CrSCl (Pmmn), neutral S self-interstitial (S<sub>i</sub>), 24-atom cell; r²SCAN+rVV10 (remark: doubtful); theoretical widest gap near the Fermi level 0.916 eV; theoretical gap between filled and empty levels 0.916 eV
antiperovskite Ca<sub>3</sub>SnO (Pm-3m), Sb-on-Sn substitution (Sb<sub>Sn</sub>), 1 in 8; r²SCAN+D3(BJ); theoretical gap between filled and empty levels 0.000 eV
ordered Hf<sub>0.25</sub>Zr<sub>0.75</sub>Se<sub>2</sub> (R-3m), 2D sheet, 2 layers; r²SCAN+D3(BJ); ionization energy 5.9 eV
InAl<sub>4</sub>N<sub>2</sub>P<sub>3</sub> (R3m), (11-20) facet, 5.5 Å film; r²SCAN+rVV10; ionization energy 5.4 eV
Ti<sub>2</sub>In<sub>2</sub>N (R-3m), (11-20) facet, 10.9 Å film; SG4; work function 3.6 eV
InSbTe<sub>2</sub> (R-3m); SevenNet-l3i5 (machine-learned potential); shear modulus (Hill average) 13.86 GPa; Young's modulus (Hill average) 35.69 GPa; elastic constant C11 51.19 GPa; elastic constant C12 18.71 GPa; elastic constant C13 21.38 GPa; elastic constant C33 31.94 GPa
CsRbPdH<sub>4</sub> (I-4m2); RPA@r²SCAN; energy of mixing from Rb2PdH4 and Cs2PdH4 in the I4/mmm structure 8.781 meV/atom
Pd<sub>6</sub>Cu<sub>2</sub>Ge (P-62m); r²SCAN+D3(BJ)+SOC; theoretical band gap 0.0 eV
Ba3Au2Zn2As4 (P-3m1), neutral As vacancy (3-fold site), 33-atom cell, from the pure elements; PBEsol (remark: doubtful); defect formation energy 2.7 eV
Pd4Ni2Pt3 (Fmm2); PET-OMat-S (machine-learned potential); transverse speed of sound in a polycrystal 2.026 km/s; elastic Debye temperature 278.6 K
ScHfPd<sub>4</sub>Si<sub>2</sub> (Amm2), In-on-Si substitution (In<sub>Si</sub>) (next to 6 Pd and 3 Sc), 1 in 8; r²SCAN; substitution energy 1.1 eV
VSn2Se6 (R-3), sheet, 2 layers; rev-vdW-DF2 (remark: doubtful: the cells may differ in a second way, such as a distortion that only some of them made, so their differences needn't come from the stated change); density of states within about 0.2 eV of the Fermi level 0.281 states/eV per atom
Sc3InS (R-3m), Zn substituting for In, 1 in 7; PBEsol; substitution energy 1.1 eV
Nb<sub>3</sub>Si<sub>2</sub> (P4/mbm), Fe-on-Nb substitution (Fe<sub>Nb</sub>) (4-fold site), 16.7% Fe; WC; density of states within about 0.4 eV of the Fermi level 0.633 states/eV per atom; spin polarisation near the Fermi level -11.89 %; net spin moment of the cell 2.354 μB; largest spin moment on one atom 2.226 μB
Co2CuSi2 (P4/mbm), Ga substituting for Si, 1 in 12; r²SCAN; lattice constant a 6.564 Å; lattice constant c 2.580 Å; mean distance from the doped site to its 11 nearest neighbours 2.481 Å; change in volume per atom 0.887 %
ScAlTa<sub>2</sub>O<sub>8</sub> (Cmmm), (100) facet, 9.7 Å film; HSEsol; ionization energy 7.1 eV